Calculated properties

At the DFT (r2SCAN) level, an In atom (bonded to 5 O; 3.41 Å from the defect) at interstitial H (charge -1; as H on metal; nearest metals Ga at 1.6 Å, In at 2.6 Å, Zn at 2.7 Å, In at 3.4 Å and Ga at 3.6 Å) in low-density amorphous InGaZnO4 (4.75 g/cm³) (remark: such values missed their lab check, which had only other elements; a learned potential made the glass; usually not the lowest form at this charge) shows a ¹¹⁵In quadrupolar coupling constant C_Q of 281 MHz and an EFG tensor asymmetry of 0.17.
According to hybrid DFT (HSE06), Ge on Si's site next to Ge on Si's site in alpha-quartz SiO2 [P3221] (charge -1, spin 1/2, about C1 symmetry, nucleus: O with 2 Ge at 1.72 to 1.92 Å, 1.92 Å from the atom with the most spin) (remark: this charge is never the stable one; the sign means little, as η is near 1) has an e²qQ/h for ¹⁷O of 6.04 MHz and an asymmetry parameter of the electric-field-gradient (EFG) tensor of 0.95.